Computed values

HSE06 hybrid DFT run on trigonal Sr3MgFe2O9 (P-3m1, #164), in the unit cell of Ba3MgFe2O9 finished: calculated energy gap = 0.93 eV
DSH run on rhombohedral Cs2Rb2KCuSb2 (R-3m, #166) finished: calculated energy gap = 1.62 eV
HSEsol run on monoclinic C5Cl3MnO5Sn (P21/c, #14) finished: calculated energy gap = 4.65 eV
vdW-DF-C09 run on monoclinic Mg3Y2Co2 (C2/m, #12), (010) in-plane biaxial strain of +4.5% finished: calculated energy gap = 0.00 eV